First-principles data

| compound | space group | method | lightness (L*) | a* coordinate in CIELAB color space | yellowness (b*) | CIELAB chroma C* |
|---|---|---|---|---|---|---|
| tetragonal In4Sc5La | P4/mmm, No. 123 | r2SCAN meta-GGA | 80 | 0.00 | 0.00 | 0.00 |
| orthorhombic Zr4AsP2 | Cmcm, No. 63 | r2SCAN meta-GGA | 75 | 1 | 7 | 7 |
| tetragonal Cu5Y4Ca | P4/mmm, No. 123 | r2SCAN meta-GGA | 70 | 3 | 11 | 11 |
| orthorhombic Au2RuY5 | Pbam, No. 55 | r2SCAN meta-GGA | 75 | -1 | 4 | 4 |
| hexagonal HfCaSe3 | P6_3/mmc, No. 194 | r2SCAN+rVV10 | 63 | -5 | -2 | 6 |
| EuH2 | P63/mmc | r2SCAN meta-GGA | 49 | 4 | 15 | 15 |
| tetragonal InPd4Ba2As3 | P-4m2, No. 115 | r2SCAN meta-GGA | 76 | 2 | 30 | 30 |
| orthorhombic Pt6PdNb | Fmmm, No. 69 | r2SCAN meta-GGA | 85 | 2 | 1 | 2 |
| tetragonal Cu2LaGe2 | I4/mmm, No. 139 | r2SCAN meta-GGA | 74 | 0.00 | -1 | 1 |
| tetragonal BiIn2Sr | P4/mmm, No. 123 | r2SCAN+rVV10 | 87 | 1 | 1 | 2 |
| Sc2CoNi | Fm-3m | r2SCAN meta-GGA | 72 | 0.00 | 4 | 4 |
| cubic ZnRuNiGe | F-43m, No. 216 | r2SCAN meta-GGA | 76 | 4 | 6 | 7 |
| tetragonal SnSr2Ge2 | P4/mbm, No. 127 | r2SCAN meta-GGA | 78 | -4 | 2 | 4 |
| β1-ZnPd | - | r2SCAN meta-GGA | 80 | 1 | 8 | 8 |
| orthorhombic Zn2Ni3Y | Cmmm, No. 65 | r2SCAN meta-GGA | 82 | -2 | 5 | 5 |
| orthorhombic Ga6PdRu5 | Immm, No. 71 | r2SCAN meta-GGA | 71 | -4 | -1 | 4 |
| orthorhombic Ga3Pd2Y | Cmcm, No. 63 | r2SCAN meta-GGA | 77 | 1 | 1 | 1 |
| ScTa6C3S6 | C2/m | r2SCAN meta-GGA | 64 | 2 | 2 | 3 |
| Rh5Cu5B2 | F-43m | r2SCAN meta-GGA | 82 | 0.00 | 2 | 2 |
| Ta5AlGe2 | I4/mcm | r2SCAN meta-GGA | 76 | -1 | 4 | 4 |
| orthorhombic NiHfSi3 | Cmmm, No. 65 | r2SCAN meta-GGA | 78 | 0.00 | 0.00 | 1 |
| Ti6Sb2N | P-3m1 | r2SCAN meta-GGA | 76 | 3 | 6 | 7 |
| tetragonal Au2V3 | I4/mmm, No. 139 | r2SCAN meta-GGA | 82 | -2 | 0.00 | 2 |
| cubic IrNb3 | Pm-3n, No. 223 | r2SCAN meta-GGA | 84 | -2 | 2 | 3 |
| CaAu6Ga | P4/mmm | r2SCAN meta-GGA | 85 | 0.00 | 13 | 13 |
| Ca4Pd3 | C2/m | r2SCAN meta-GGA | 76 | 6 | 14 | 16 |
| cubic SnNi4Sc | F-43m, No. 216 | r2SCAN meta-GGA | 80 | -4 | 3 | 5 |
| LaCu2Al4Si | P4/nmm | r2SCAN meta-GGA | 77 | -1 | -1 | 2 |
| cubic GaIrRhMn | F-43m, No. 216 | r2SCAN meta-GGA | 76 | 0.00 | 1 | 1 |
| orthorhombic Sn3AuCa2 | Fmmm, No. 69 | r2SCAN meta-GGA | 77 | -2 | 5 | 5 |
| hexagonal IrMgGe | P-62m, No. 189 | r2SCAN meta-GGA | 80 | -5 | 8 | 10 |
| rhombohedral ZnRh4Hf2Mg | R-3m, No. 166 | r2SCAN meta-GGA | 70 | 21 | -2 | 21 |